First-principles data

formula, case, theory, remark, result
reaction Rh(MeCp)(chd)* → Rh(MeCp)* + chd* on Rh(111) precovered with 5.7 NH per nm², "1.57 nm² cell, chd: 1,3-cyclohexadiene", harmonic transition-state theory on optB88-vdW//rev-vdW-DF2, "the same calculation in rev-vdW-DF2 missed its lab check on clean surfaces' barriers; DFT didn't follow the whole path; may be too fast, as any rise to the separated fragments isn't counted", "decadic logarithm of the forward rate coefficient in s⁻¹ at 200 °C -0.7; decadic logarithm of the forward rate coefficient in s⁻¹ at 300 °C 1.8; decadic logarithm of the forward rate coefficient in s⁻¹ at 400 °C 3.5; log10 of the reactive uptake coefficient at 300 °C, excluding site blocking by the layer -7.0"
reaction RuCp2* → Ru(Cp)* + (Cp)* on Ru(10-15) precovered with 8.9 O per nm², in-plane cell area 1.69 nm², harmonic transition-state theory on optB88-vdW//rev-vdW-DF2, "the same calculation in rev-vdW-DF2 missed its lab check on clean surfaces' barriers; the layer rearranges into a higher form than its reference, and a lower one may exist; an adsorbate's ring lies on the surface, and has nearly left its metal; the layer has a lower arrangement that the search missed; the search may have missed a lower arrangement of the layer; may be too fast, as any rise to the separated fragments isn't counted", decadic logarithm of the forward rate coefficient in s⁻¹ at 200 °C 9.9; decadic logarithm of the forward rate coefficient in s⁻¹ at 300 °C 10.6; decadic logarithm of the forward rate coefficient in s⁻¹ at 400 °C 11.1